Relaxed structures from a DFT study of S on O's site near the interface of amorphous HfO2 on monolayer WS2

They can include metastable forms and reference structures, such as a clean host or a free molecule. Learned potentials proposed many of the starting structures, and made any amorphous part.

A periodic cell (H8Hf46O95S33W16, charge +2), relaxed in r2SCAN+rVV10:
198
Lattice="12.6808 0 0 0 10.9819 0 0 0 19.6542" pbc="T T T"
S 1.682 1.22 1.52
S 7.964 1.221 1.464
S 11.192 1.222 1.473
S 0.109 3.96 1.492
S 6.375 3.975 1.521
S 9.587 3.956 1.462
S 1.69 6.706 1.526
S 7.963 6.707 1.488
S 11.186 6.694 1.452
S 0.115 9.453 1.471
S 3.263 9.467 1.54
S 6.394 9.458 1.534
S 9.593 9.456 1.472
S 4.814 1.23 1.554
S 3.255 3.968 1.575
S 4.798 6.732 1.596
W 9.582 0.311 3.007
W 7.998 3.057 3.03
W 11.177 3.057 3.037
W 9.58 5.795 3.017
W 11.191 8.531 3.01
W 0.078 0.292 3.052
W 3.24 0.302 3.114
W 6.42 0.307 3.086
W 1.659 3.044 3.103
W 4.834 3.054 3.129
W 0.081 5.792 3.052
W 3.237 5.795 3.137
W 6.415 5.799 3.097
W 1.667 8.537 3.08
W 8 8.536 3.051
W 4.83 8.555 3.128
S 1.62 1.199 4.641
S 8.037 1.236 4.586
S 11.138 1.218 4.592
S 0.053 3.974 4.625
S 9.587 3.973 4.591
S 8.029 6.714 4.618
S 11.151 6.707 4.571
S 0.062 9.44 4.604
S 9.611 9.448 4.559
S 4.844 1.209 4.68
S 3.237 3.96 4.7
S 6.453 3.965 4.653
S 1.629 6.715 4.662
S 4.844 6.712 4.685
S 3.227 9.451 4.677
S 6.451 9.457 4.658
H 8.789 10.123 6.657
H 11.121 7.284 7.042
H 9.007 3.52 7.194
S 6.327 0.868 7.32
O 2.421 1.927 7.346
H 6.193 5.562 7.27
O 11.904 10.611 7.332
O 9.153 10.688 7.346
O 12.008 2.551 7.394
Hf 10.718 1.122 7.502
O 6.708 6.342 7.517
O 3.567 6.602 7.543
O 11.985 7.414 7.454
O 1.508 4.725 7.649
O 5.3 3.938 7.855
O 1.701 9.538 7.881
O 8.859 3.001 8.005
O 4.096 9.821 7.986
Hf 2.614 0.271 8.347
Hf 3.525 4.74 8.266
Hf 0.987 2.852 8.402
O 10.966 4.919 8.379
O 7.535 8.869 8.465
Hf 12.463 9.163 8.49
Hf 0.027 5.77 8.626
Hf 6.73 2.938 8.743
Hf 3.124 8.081 8.68
Hf 5.862 9.873 8.849
O 7.218 0.708 8.862
O 1.216 7.415 9.138
O 0.857 1.046 9.314
Hf 7.168 6.916 9.305
O 10.308 0.724 9.404
O 9.13 6.491 9.418
Hf 9.003 10.019 9.381
O 5.228 7.992 9.542
O 10.601 8.87 9.482
O 2.894 3.258 9.594
O 7.384 4.679 9.631
Hf 9.558 4.461 9.655
O 0.546 4.222 10.033
O 3.532 5.683 10.091
O 3.031 0.2 10.295
O 0.413 9.648 10.393
O 5.795 2.647 10.466
O 12.036 6.54 10.461
O 10.963 3.22 10.65
O 5.681 10.586 10.664
O 8.307 2.683 10.838
O 3.001 8.309 10.816
O 8.34 8.562 10.874
Hf 10.1 7.381 11.034
O 8.512 0.048 11.162
O 6.427 6.316 11.208
Hf 0.787 7.859 11.249
Hf 0.997 0.534 11.261
Hf 10.073 1.586 11.275
Hf 2.7 4.08 11.411
Hf 4.503 6.916 11.413
Hf 6.753 1.144 11.541
O 10.126 5.371 11.472
Hf 6.686 4.265 11.642
Hf 12.055 4.708 11.718
Hf 3.925 10.213 11.821
O 1.374 5.611 11.977
O 11.848 0.789 12.14
O 1.644 2.349 12.102
O 4.695 4.493 12.204
O 11.555 8.285 12.156
O 5.157 8.662 12.47
O 2.033 10.369 12.553
O 4.723 0.754 12.794
Hf 8.105 9.367 12.774
O 8.085 4.756 13.049
O 9.17 7.474 13.034
O 6.691 2.597 13.058
O 1.407 7.998 13.095
O 9.626 1.785 13.241
O 7.112 0.029 13.287
O 3.632 6.671 13.254
O 12.197 3.636 13.418
O 9.833 9.927 13.435
O 2.647 4.121 13.659
O 12.082 6.219 13.693
Hf 11.027 0.464 14.133
Hf 1.658 6.167 14.059
Hf 10.947 8.029 14.1
Hf 1.23 2.674 14.194
O 5.896 6.049 14.213
Hf 8.418 3.107 14.316
Hf 7.941 6.373 14.426
Hf 4.95 7.893 14.375
O 7.085 8.405 14.422
Hf 1.492 9.548 14.441
Hf 5.78 0.971 14.52
Hf 4.494 4.581 14.485
O 12.125 9.71 14.536
O 1.643 0.64 14.707
O 3.447 9.194 14.866
O 4.609 2.56 15.108
Hf 11.445 4.857 15.224
O 9.882 6.241 15.16
O 12.329 1.823 15.36
O 0.821 4.638 15.368
O 1.232 7.626 15.431
O 7.377 1.875 15.543
O 10.071 3.331 15.464
O 7.69 4.61 15.521
O 3.267 5.846 15.546
O 5.569 10.349 15.663
O 10.044 0.623 15.803
O 9.829 8.787 15.862
O 2.144 2.689 16.153
O 5.121 7.871 16.402
O 11.863 6.626 16.455
O 7.737 7.001 16.491
O 5.168 4.55 16.591
Hf 6.963 8.957 16.66
O 1.522 9.753 16.679
Hf 1.169 0.806 16.759
Hf 3.769 9.588 16.898
Hf 11.105 2.156 17.061
Hf 4.111 2.558 17.115
Hf 10.041 7.193 17.13
O 7.957 10.611 17.121
O 11.697 4.157 17.193
O 3.229 0.615 17.326
Hf 1.1 4.069 17.349
Hf 0.692 7.811 17.306
O 11.945 0.194 17.405
Hf 7.098 5.133 17.351
Hf 10.134 10.262 17.362
Hf 7.633 1.626 17.525
Hf 3.675 6.064 17.497
O 2.94 7.988 17.842
O 5.686 1.65 17.906
O 1.49 6.009 17.898
O 0.419 2.283 18.043
O 11.448 8.548 17.965
O 7.748 3.501 18.144
O 3.129 4.085 18.093
O 9.634 1.32 18.207
O 9.06 5.724 18.232
O 8.769 8.597 18.237
O 5.525 9.55 18.174
O 5.571 6.123 18.508
H 5.701 10.422 18.561
H 9.449 4.955 18.667
H 5.724 6.828 19.148
H 8.669 8.465 19.187

A periodic cell (H8Hf46O95S33W16, charge +3, net moment 1 μB), relaxed in r2SCAN+rVV10:
198
Lattice="12.6808 0 0 0 10.9819 0 0 0 19.6542" pbc="T T T"
S 1.687 1.151 1.523
S 7.976 1.155 1.469
S 11.197 1.155 1.478
S 0.116 3.896 1.496
S 6.384 3.911 1.525
S 9.593 3.895 1.468
S 1.697 6.639 1.537
S 7.974 6.644 1.501
S 11.192 6.633 1.464
S 0.118 9.384 1.483
S 6.405 9.384 1.543
S 9.602 9.387 1.489
S 4.822 1.159 1.555
S 3.262 3.901 1.579
S 4.808 6.657 1.602
S 3.27 9.393 1.55
W 9.589 0.245 3.014
W 8.003 2.991 3.031
W 11.184 2.993 3.035
W 9.588 5.731 3.024
W 11.198 8.466 3.024
W 0.083 0.227 3.055
W 3.246 0.233 3.114
W 6.427 0.239 3.084
W 1.665 2.975 3.102
W 4.841 2.985 3.126
W 0.085 5.726 3.058
W 3.246 5.727 3.142
W 6.422 5.732 3.102
W 1.672 8.469 3.088
W 4.838 8.48 3.134
W 8.009 8.47 3.064
S 1.63 1.134 4.638
S 8.04 1.169 4.583
S 11.148 1.159 4.591
S 0.061 3.905 4.622
S 9.595 3.906 4.59
S 8.037 6.646 4.624
S 11.161 6.639 4.579
S 0.069 9.379 4.611
S 9.619 9.387 4.573
S 4.852 1.142 4.672
S 3.245 3.887 4.695
S 6.458 3.895 4.65
S 1.636 6.645 4.662
S 4.853 6.641 4.688
S 3.237 9.383 4.676
S 6.457 9.394 4.66
H 8.702 10.188 6.686
H 9.025 3.538 7.211
H 11.033 7.288 7.17
S 6.339 0.886 7.317
O 2.406 1.934 7.324
H 6.196 5.578 7.297
O 11.911 10.619 7.321
O 9.164 10.714 7.343
O 12.009 2.566 7.364
Hf 10.73 1.129 7.529
O 6.713 6.37 7.507
O 3.56 6.629 7.523
O 11.944 7.425 7.46
O 1.507 4.747 7.636
O 5.3 3.966 7.845
O 1.698 9.555 7.868
O 8.863 3.013 8.014
O 4.092 9.847 7.981
Hf 2.601 0.288 8.347
Hf 3.524 4.769 8.266
Hf 0.983 2.874 8.389
O 10.963 4.934 8.376
O 7.535 8.898 8.458
Hf 12.46 9.172 8.494
Hf 0.024 5.787 8.628
Hf 6.729 2.965 8.745
Hf 3.122 8.102 8.676
O 7.219 0.733 8.852
Hf 5.855 9.892 8.853
O 1.21 7.439 9.124
O 0.846 1.074 9.31
Hf 7.172 6.943 9.305
O 10.325 0.729 9.422
O 9.132 6.514 9.416
Hf 9.001 10.038 9.389
O 5.226 8.015 9.535
O 10.597 8.887 9.481
O 2.889 3.28 9.578
O 7.382 4.705 9.625
Hf 9.556 4.481 9.661
O 0.544 4.243 10.025
O 3.528 5.712 10.081
O 3.022 0.223 10.293
O 0.411 9.671 10.389
O 5.791 2.674 10.463
O 12.036 6.562 10.461
O 10.963 3.239 10.651
O 5.676 10.616 10.662
O 8.304 2.71 10.84
O 2.996 8.33 10.812
O 8.337 8.584 10.871
Hf 10.099 7.402 11.038
O 8.505 0.074 11.163
O 6.426 6.343 11.203
Hf 0.786 7.882 11.249
Hf 0.989 0.56 11.261
Hf 10.068 1.611 11.285
Hf 2.695 4.099 11.405
Hf 4.499 6.937 11.415
Hf 6.745 1.172 11.547
O 10.125 5.392 11.474
Hf 6.683 4.294 11.641
Hf 12.055 4.729 11.719
Hf 3.919 10.24 11.821
O 1.376 5.633 11.972
O 11.846 0.814 12.149
O 1.639 2.377 12.097
O 4.69 4.53 12.196
O 11.553 8.311 12.156
O 5.151 8.686 12.465
O 2.028 10.398 12.552
O 4.721 0.782 12.791
Hf 8.105 9.397 12.774
O 9.168 7.503 13.034
O 6.684 2.629 13.06
O 8.08 4.785 13.052
O 1.404 8.024 13.094
O 9.623 1.811 13.249
O 7.11 0.058 13.29
O 3.63 6.698 13.259
O 12.194 3.66 13.42
O 9.833 9.955 13.438
O 2.648 4.144 13.656
O 12.081 6.244 13.687
Hf 11.027 0.49 14.139
Hf 1.657 6.192 14.056
Hf 10.948 8.056 14.1
Hf 1.23 2.7 14.195
O 5.893 6.076 14.218
Hf 8.417 3.139 14.317
Hf 7.939 6.402 14.426
Hf 4.948 7.922 14.373
O 7.082 8.437 14.42
Hf 1.493 9.576 14.441
Hf 5.775 1.004 14.519
Hf 4.491 4.608 14.484
O 12.124 9.735 14.546
O 1.643 0.668 14.711
O 3.451 9.232 14.864
O 4.611 2.594 15.118
Hf 11.444 4.886 15.219
O 9.878 6.27 15.16
O 12.33 1.852 15.368
O 0.82 4.665 15.366
O 1.248 7.653 15.43
O 7.373 1.909 15.543
O 10.069 3.361 15.469
O 7.691 4.641 15.529
O 3.263 5.864 15.55
O 5.573 10.389 15.674
O 10.043 0.656 15.812
O 9.818 8.823 15.869
O 2.147 2.719 16.158
O 11.861 6.671 16.435
O 5.123 7.907 16.401
O 7.734 7.035 16.492
O 5.166 4.582 16.612
Hf 6.968 8.997 16.647
O 1.523 9.782 16.682
Hf 1.168 0.835 16.762
Hf 3.771 9.618 16.897
Hf 11.105 2.19 17.064
Hf 4.111 2.587 17.123
Hf 10.038 7.223 17.126
O 7.956 10.649 17.143
O 11.697 4.194 17.195
O 3.229 0.645 17.337
Hf 1.099 4.101 17.346
Hf 0.691 7.843 17.299
O 11.944 0.226 17.418
Hf 7.09 5.17 17.351
Hf 10.132 10.293 17.364
Hf 7.633 1.667 17.522
Hf 3.673 6.093 17.496
O 5.688 1.682 17.924
O 1.484 6.042 17.903
O 2.946 8.018 17.852
O 11.446 8.572 17.974
O 0.42 2.318 18.051
O 3.128 4.116 18.109
O 9.632 1.366 18.218
O 7.732 3.542 18.166
O 9.062 5.758 18.241
O 8.767 8.626 18.241
O 5.532 9.575 18.182
O 5.573 6.199 18.518
H 5.712 10.46 18.541
H 9.452 4.965 18.628
H 5.737 7.024 18.991
H 8.663 8.474 19.186

A periodic cell (H8Hf46O95S33W16, charge +3, net moment 1 μB), relaxed in r2SCAN+rVV10:
198
Lattice="12.6808 0 0 0 10.9819 0 0 0 19.6542" pbc="T T T"
S 1.196 1.417 1.492
S 4.36 1.419 1.469
S 7.541 1.425 1.472
S 10.722 1.429 1.514
S 2.774 4.155 1.513
S 5.956 4.161 1.478
S 9.139 4.153 1.498
S 12.302 4.152 1.497
S 1.206 6.897 1.487
S 4.357 6.908 1.505
S 7.543 6.905 1.474
S 10.719 6.896 1.466
S 2.794 9.652 1.483
S 5.949 9.658 1.504
S 9.131 9.678 1.489
S 12.311 9.659 1.461
W 2.776 0.5 3.049
W 5.951 0.511 3.043
W 9.12 0.515 3.042
W 4.374 3.245 3.046
W 7.54 3.25 3.038
W 5.959 5.993 3.038
W 9.126 5.996 3.033
W 12.298 5.99 3.044
W 1.204 8.73 3.034
W 7.533 8.735 3.034
W 10.728 8.733 3.014
W 12.302 0.49 3.051
W 1.196 3.239 3.074
W 10.717 3.256 3.07
W 2.784 5.986 3.062
W 4.373 8.734 3.056
S 1.19 1.4 4.608
S 4.366 1.417 4.563
S 7.537 1.424 4.599
S 10.701 1.408 4.619
S 2.795 4.157 4.622
S 5.964 4.168 4.598
S 9.119 4.177 4.612
S 12.298 4.178 4.624
S 1.201 6.906 4.608
S 4.384 6.9 4.609
S 7.546 6.912 4.592
S 10.705 6.912 4.584
S 2.783 9.642 4.601
S 9.134 9.636 4.557
S 12.302 9.627 4.578
S 5.964 9.657 4.611
H 8.923 10.12 6.729
O 2.353 1.947 7.188
H 9.181 3.451 7.222
H 11.167 7.31 7.16
O 12.059 2.558 7.305
O 11.937 10.607 7.27
S 5.275 1.329 7.384
H 6.379 5.414 7.353
O 12.09 7.44 7.412
O 9.163 10.778 7.388
O 6.782 6.275 7.533
Hf 10.769 1.139 7.57
O 3.703 6.573 7.641
O 1.657 4.737 7.653
O 5.456 3.797 7.899
O 1.877 9.667 7.893
O 4.306 9.822 7.93
O 9.063 2.852 7.979
Hf 2.858 0.403 8.316
Hf 3.654 4.684 8.332
Hf 1.012 2.857 8.357
O 11.084 4.946 8.371
Hf 12.608 9.207 8.444
O 7.637 8.885 8.494
Hf 0.164 5.797 8.626
Hf 3.273 8.157 8.653
Hf 6.96 2.689 8.797
Hf 6.04 10.014 8.886
O 1.336 7.481 9.073
O 7.438 0.628 9.253
O 1.003 1.079 9.294
Hf 7.274 6.91 9.306
O 9.223 6.459 9.442
Hf 9.123 10.029 9.449
O 10.493 0.688 9.465
O 10.733 8.843 9.452
O 2.991 3.167 9.573
O 7.542 4.548 9.592
O 5.367 8.038 9.564
Hf 9.707 4.431 9.679
O 0.626 4.237 9.958
O 3.748 5.529 10.174
O 3.157 0.17 10.302
O 0.494 9.675 10.357
O 5.982 2.56 10.504
O 12.225 6.546 10.482
O 11.146 3.191 10.649
O 8.525 2.628 10.842
O 3.105 8.269 10.764
O 5.774 10.532 10.761
O 8.473 8.526 10.892
Hf 10.258 7.359 11.019
Hf 1.154 0.517 11.225
O 6.528 6.221 11.164
Hf 0.92 7.922 11.223
Hf 10.306 1.558 11.338
O 8.85 10.936 11.328
O 10.302 5.348 11.447
Hf 4.643 6.956 11.358
Hf 7.047 1.032 11.458
Hf 2.954 3.966 11.47
Hf 6.851 4.164 11.631
Hf 12.245 4.676 11.715
Hf 4.036 10.196 11.873
O 1.565 5.439 11.988
O 1.807 2.291 12.111
O 12.036 0.741 12.203
O 11.693 8.277 12.175
O 4.902 4.249 12.308
O 5.24 8.611 12.504
O 2.085 10.253 12.51
Hf 8.294 9.296 12.807
O 4.643 0.685 12.969
O 6.915 2.445 13.036
O 9.332 7.4 13.037
O 8.237 4.674 13.058
O 1.57 7.891 13.068
O 3.803 6.545 13.185
O 7.157 10.87 13.217
O 9.814 1.72 13.296
O 12.346 3.563 13.417
O 9.991 9.842 13.552
O 2.819 4.022 13.703
O 12.233 6.14 13.658
Hf 1.834 6.075 14.03
Hf 11.11 7.947 14.118
Hf 11.2 0.379 14.174
Hf 1.379 2.592 14.191
O 6.06 5.957 14.224
Hf 8.573 3.029 14.332
Hf 8.095 6.293 14.429
Hf 5.073 7.767 14.371
O 7.222 8.322 14.421
Hf 1.645 9.46 14.424
Hf 5.925 0.899 14.481
Hf 4.671 4.479 14.491
O 12.287 9.614 14.594
O 1.778 0.554 14.706
O 3.605 9.122 14.861
O 4.817 2.507 15.166
Hf 11.607 4.782 15.201
O 10.031 6.161 15.167
O 12.488 1.756 15.393
O 0.983 4.571 15.361
O 1.42 7.544 15.408
O 10.227 3.266 15.496
O 7.844 4.537 15.549
O 3.466 5.823 15.518
O 7.542 1.794 15.557
O 5.744 10.312 15.694
O 10.208 0.556 15.849
O 9.96 8.718 15.91
O 2.308 2.607 16.158
O 12.022 6.596 16.39
O 5.286 7.809 16.398
O 7.889 6.94 16.505
O 5.321 4.508 16.646
Hf 7.128 8.908 16.616
O 1.682 9.68 16.677
Hf 1.319 0.73 16.76
Hf 3.934 9.521 16.881
Hf 11.26 2.105 17.078
Hf 4.271 2.469 17.141
Hf 10.202 7.109 17.134
O 11.86 4.115 17.196
O 8.118 10.54 17.204
O 3.379 0.54 17.349
Hf 1.265 4.001 17.332
Hf 0.863 7.743 17.275
Hf 7.225 5.087 17.362
Hf 10.293 10.187 17.387
O 12.101 0.134 17.459
Hf 7.78 1.572 17.53
Hf 3.838 6 17.486
O 3.11 7.927 17.849
O 1.655 5.941 17.896
O 5.841 1.568 17.966
O 11.635 8.453 17.985
O 0.578 2.232 18.059
O 3.289 4.011 18.109
O 9.776 1.298 18.242
O 7.845 3.454 18.193
O 5.701 9.459 18.174
O 9.202 5.671 18.279
O 8.979 8.509 18.28
H 5.89 10.352 18.505
H 9.584 4.85 18.61
O 5.706 6.146 18.561
H 5.866 7.032 18.911
H 8.846 8.286 19.205

A periodic cell (H8Hf46O95S33W16, charge +4), relaxed in r2SCAN+rVV10:
198
Lattice="12.6808 0 0 0 10.9819 0 0 0 19.6542" pbc="T T T"
S 1.194 1.103 1.494
S 4.365 1.097 1.478
S 7.547 1.109 1.48
S 10.72 1.116 1.523
S 2.776 3.844 1.51
S 5.954 3.856 1.475
S 9.141 3.86 1.495
S 12.306 3.853 1.492
S 1.204 6.596 1.501
S 4.353 6.596 1.519
S 7.55 6.606 1.504
S 10.719 6.605 1.492
S 2.794 9.336 1.504
S 5.957 9.333 1.527
S 12.307 9.346 1.493
S 9.131 9.359 1.544
W 4.374 2.928 3.044
W 7.54 2.944 3.034
W 5.959 5.682 3.045
W 2.773 0.187 3.056
W 5.957 0.198 3.053
W 9.123 0.212 3.067
W 12.304 0.184 3.064
W 1.201 2.932 3.068
W 10.721 2.957 3.062
W 2.778 5.672 3.068
W 9.132 5.69 3.053
W 12.301 5.685 3.054
W 1.206 8.422 3.06
W 4.372 8.419 3.077
W 7.531 8.425 3.078
W 10.73 8.428 3.057
S 1.193 1.098 4.612
S 4.367 1.103 4.573
S 7.533 1.127 4.607
S 10.712 1.125 4.623
S 2.797 3.841 4.622
S 5.962 3.848 4.594
S 9.123 3.863 4.611
S 12.304 3.871 4.614
S 1.203 6.592 4.621
S 4.38 6.578 4.615
S 7.541 6.588 4.623
S 10.714 6.597 4.612
S 2.786 9.334 4.622
S 5.956 9.349 4.638
S 9.134 9.338 4.603
S 12.309 9.334 4.61
H 8.983 10.143 6.69
O 2.302 2 7.122
H 11.282 7.37 7.094
H 9.25 3.451 7.164
O 12.033 10.668 7.242
O 12.078 2.628 7.323
S 5.227 1.874 7.389
O 12.184 7.51 7.41
O 9.223 10.783 7.37
Hf 10.837 1.161 7.544
H 6.402 5.3 7.474
O 3.494 6.873 7.533
O 1.741 4.891 7.671
O 5.418 3.502 7.791
O 4.392 10.093 7.939
O 9.15 2.909 7.966
O 5.944 5.99 7.97
O 1.927 9.824 7.962
Hf 1.07 2.996 8.294
Hf 3.775 5.002 8.256
Hf 2.885 0.576 8.353
O 11.197 5.022 8.427
O 7.643 8.838 8.452
Hf 12.642 9.29 8.471
Hf 0.246 5.925 8.66
Hf 3.262 8.352 8.708
Hf 7.136 2.626 8.87
Hf 6.07 9.983 8.947
O 1.339 7.638 9.137
O 7.456 0.599 9.204
O 1.077 1.269 9.331
Hf 7.208 6.909 9.347
O 10.527 0.701 9.441
O 3.13 3.354 9.425
O 9.176 6.502 9.385
O 10.754 8.876 9.427
Hf 9.137 10.048 9.417
O 7.555 4.594 9.57
O 5.345 8.128 9.572
Hf 9.748 4.492 9.661
O 0.794 4.321 10.045
O 3.66 5.776 10.068
O 3.183 0.263 10.335
O 0.489 9.799 10.377
O 6.011 2.599 10.491
O 12.226 6.626 10.492
O 11.182 3.269 10.646
O 8.546 2.626 10.7
O 3.116 8.373 10.847
O 5.806 10.596 10.796
O 8.457 8.577 10.862
Hf 10.245 7.424 10.998
Hf 1.176 0.619 11.239
O 6.535 6.335 11.166
O 8.851 0.001 11.301
Hf 10.338 1.606 11.296
Hf 2.801 4.1 11.314
Hf 0.896 8.026 11.268
O 10.29 5.42 11.423
Hf 4.599 6.984 11.449
Hf 7.052 1.084 11.506
Hf 6.784 4.249 11.607
Hf 12.246 4.781 11.732
Hf 4.041 10.262 11.892
O 1.552 5.649 11.985
O 1.807 2.421 12.074
O 12.048 0.837 12.201
O 4.827 4.534 12.154
O 11.655 8.373 12.15
O 5.276 8.677 12.49
O 2.102 10.375 12.541
Hf 8.3 9.382 12.797
O 4.702 0.762 12.955
O 6.888 2.57 12.995
O 8.196 4.774 13.013
O 9.324 7.49 13.017
O 1.52 8.025 13.11
O 9.792 1.821 13.234
O 7.211 0.004 13.266
O 3.773 6.708 13.284
O 12.355 3.668 13.408
O 9.992 9.941 13.538
O 2.805 4.155 13.644
O 12.21 6.239 13.642
Hf 1.814 6.194 14.052
Hf 11.097 8.059 14.116
Hf 11.193 0.495 14.164
Hf 1.395 2.715 14.188
O 6.035 6.082 14.207
Hf 8.568 3.14 14.3
Hf 8.082 6.39 14.411
Hf 5.107 7.932 14.399
O 7.242 8.427 14.428
Hf 5.919 0.997 14.506
Hf 4.628 4.62 14.483
Hf 1.639 9.585 14.452
O 12.275 9.733 14.587
O 1.79 0.68 14.712
O 3.601 9.241 14.87
O 4.807 2.63 15.133
Hf 11.592 4.89 15.197
O 10.017 6.267 15.153
O 12.488 1.87 15.38
O 0.967 4.675 15.352
O 1.424 7.658 15.434
O 7.542 1.91 15.526
O 10.22 3.369 15.459
O 7.833 4.639 15.52
O 3.406 5.861 15.565
O 5.741 10.377 15.671
O 10.198 0.675 15.831
O 9.957 8.822 15.891
O 2.313 2.737 16.15
O 12.007 6.713 16.377
O 5.28 7.907 16.426
O 7.886 7.036 16.491
O 5.313 4.616 16.632
Hf 7.135 9.009 16.642
O 1.673 9.798 16.692
Hf 1.322 0.852 16.761
Hf 3.926 9.632 16.899
Hf 11.259 2.214 17.068
Hf 4.271 2.602 17.123
Hf 10.183 7.212 17.124
O 11.848 4.225 17.185
O 8.118 10.661 17.169
O 3.382 0.66 17.335
Hf 1.259 4.121 17.329
Hf 7.221 5.189 17.346
Hf 0.845 7.855 17.289
O 12.094 0.247 17.444
Hf 10.288 10.297 17.362
Hf 7.788 1.688 17.502
Hf 3.83 6.109 17.508
O 5.843 1.673 17.918
O 1.632 6.056 17.909
O 3.101 8.038 17.864
O 11.601 8.562 17.983
O 0.578 2.349 18.052
O 3.284 4.127 18.121
O 9.774 1.412 18.228
O 7.839 3.56 18.181
O 8.931 8.621 18.236
O 5.696 9.615 18.175
O 9.194 5.769 18.269
H 5.874 10.525 18.473
H 9.576 4.954 18.615
O 5.718 6.229 18.562
H 5.888 7.098 18.948
H 8.814 8.479 19.181

A periodic cell (H8Hf46O95S33W16, charge +4), relaxed in r2SCAN+rVV10:
198
Lattice="12.6808 0 0 0 10.9819 0 0 0 19.6542" pbc="T T T"
S 1.644 1.152 1.522
S 4.782 1.158 1.546
S 7.944 1.155 1.467
S 11.156 1.156 1.485
S 0.074 3.897 1.499
S 6.349 3.911 1.52
S 9.555 3.895 1.474
S 1.655 6.639 1.538
S 7.94 6.643 1.501
S 11.153 6.635 1.471
S 0.077 9.384 1.488
S 3.228 9.391 1.548
S 6.368 9.38 1.539
S 9.566 9.388 1.495
S 3.219 3.902 1.575
S 4.77 6.652 1.595
W 9.549 0.245 3.017
W 7.961 2.989 3.03
W 11.146 2.994 3.038
W 9.549 5.731 3.025
W 11.159 8.467 3.028
W 0.043 0.228 3.056
W 3.206 0.234 3.107
W 6.388 0.238 3.072
W 1.626 2.975 3.099
W 4.801 2.983 3.115
W 0.044 5.726 3.059
W 3.207 5.727 3.137
W 6.382 5.732 3.095
W 1.631 8.469 3.087
W 4.799 8.476 3.125
W 7.969 8.47 3.062
S 1.596 1.136 4.632
S 7.99 1.165 4.574
S 11.113 1.159 4.591
S 0.024 3.904 4.62
S 6.414 3.894 4.64
S 9.556 3.905 4.588
S 7.994 6.645 4.619
S 11.124 6.64 4.58
S 0.032 9.381 4.609
S 6.415 9.396 4.649
S 9.578 9.387 4.572
S 4.814 1.142 4.657
S 3.209 3.884 4.685
S 1.601 6.644 4.658
S 4.815 6.64 4.679
S 3.202 9.384 4.666
H 8.68 10.219 6.705
H 9.058 3.535 7.228
H 11.005 7.269 7.241
S 6.354 0.886 7.307
O 2.411 1.915 7.304
O 12.031 2.559 7.337
H 6.212 5.579 7.309
O 11.924 10.607 7.312
O 9.183 10.728 7.346
O 6.735 6.373 7.498
O 3.569 6.631 7.502
O 11.935 7.413 7.458
Hf 10.755 1.123 7.557
O 1.521 4.745 7.624
O 5.315 3.969 7.833
O 1.709 9.543 7.855
O 8.883 2.999 8.021
O 4.104 9.849 7.975
Hf 2.6 0.278 8.347
Hf 3.538 4.774 8.264
Hf 1 2.871 8.38
O 10.976 4.921 8.376
O 7.553 8.902 8.451
Hf 12.471 9.159 8.494
Hf 0.035 5.779 8.631
Hf 6.743 2.972 8.747
Hf 3.133 8.096 8.672
O 7.221 0.741 8.827
Hf 5.863 9.879 8.854
O 1.219 7.435 9.116
O 0.85 1.075 9.304
Hf 7.193 6.942 9.305
O 10.353 0.713 9.443
O 9.15 6.51 9.417
Hf 9.018 10.031 9.398
O 5.24 8.013 9.527
O 10.61 8.878 9.479
O 2.902 3.277 9.562
O 7.395 4.706 9.621
Hf 9.571 4.476 9.669
O 0.56 4.237 10.02
O 3.538 5.718 10.068
O 3.029 0.22 10.29
O 0.425 9.667 10.383
O 5.804 2.675 10.46
O 12.049 6.558 10.462
O 10.978 3.233 10.653
O 5.688 10.62 10.654
O 8.316 2.713 10.843
O 3.009 8.325 10.808
O 8.351 8.581 10.869
Hf 10.114 7.397 11.045
O 8.509 0.075 11.16
O 6.44 6.345 11.198
Hf 0.8 7.879 11.25
Hf 0.996 0.559 11.26
Hf 10.077 1.61 11.298
Hf 2.703 4.092 11.398
Hf 4.51 6.931 11.418
O 10.14 5.386 11.478
Hf 6.749 1.173 11.557
Hf 6.695 4.297 11.644
Hf 12.071 4.723 11.722
Hf 3.929 10.239 11.818
O 1.392 5.63 11.967
O 1.649 2.377 12.091
O 11.858 0.812 12.159
O 4.698 4.541 12.186
O 11.567 8.311 12.157
O 5.162 8.683 12.46
O 2.039 10.4 12.551
O 4.74 0.782 12.786
Hf 8.119 9.398 12.776
O 9.181 7.504 13.037
O 6.689 2.635 13.064
O 8.091 4.787 13.056
O 1.417 8.024 13.093
O 7.125 0.059 13.296
O 9.633 1.81 13.258
O 3.643 6.698 13.264
O 12.206 3.655 13.422
O 9.846 9.955 13.443
O 2.663 4.14 13.651
O 12.095 6.239 13.682
Hf 11.04 0.488 14.147
Hf 1.671 6.19 14.055
Hf 10.964 8.054 14.102
Hf 1.244 2.698 14.196
O 5.905 6.075 14.22
Hf 8.429 3.142 14.322
Hf 7.951 6.403 14.428
Hf 4.962 7.924 14.371
O 7.094 8.44 14.421
Hf 1.508 9.576 14.44
Hf 5.786 1.006 14.521
Hf 4.503 4.607 14.484
O 12.138 9.732 14.555
O 1.657 0.669 14.715
O 3.47 9.24 14.864
O 4.625 2.597 15.126
Hf 11.457 4.886 15.215
O 9.889 6.27 15.162
O 12.345 1.852 15.377
O 0.833 4.664 15.364
O 1.276 7.652 15.429
O 7.383 1.911 15.547
O 10.081 3.362 15.475
O 7.704 4.643 15.538
O 3.273 5.854 15.553
O 5.59 10.397 15.685
O 10.056 0.659 15.823
O 9.826 8.828 15.878
O 2.162 2.72 16.163
O 11.875 6.685 16.418
O 5.138 7.91 16.401
O 7.745 7.038 16.496
O 5.178 4.586 16.625
Hf 6.986 9.005 16.64
O 1.538 9.783 16.683
Hf 1.181 0.836 16.766
Hf 3.785 9.62 16.897
Hf 11.119 2.196 17.068
Hf 4.124 2.587 17.13
Hf 10.05 7.222 17.124
O 11.71 4.203 17.198
O 7.97 10.655 17.165
O 3.242 0.646 17.347
Hf 1.113 4.104 17.344
Hf 0.706 7.845 17.293
O 11.956 0.229 17.433
Hf 7.096 5.178 17.354
Hf 10.145 10.295 17.369
Hf 7.646 1.676 17.524
Hf 3.686 6.093 17.496
O 5.702 1.684 17.94
O 1.495 6.044 17.908
O 2.963 8.02 17.86
O 11.461 8.567 17.985
O 0.433 2.324 18.06
O 3.141 4.117 18.122
O 9.644 1.379 18.232
O 7.734 3.552 18.185
O 8.781 8.623 18.247
O 5.549 9.574 18.189
O 9.074 5.767 18.258
O 5.584 6.226 18.534
H 5.733 10.467 18.525
H 9.466 4.955 18.602
H 5.743 7.102 18.909
H 8.664 8.437 19.183
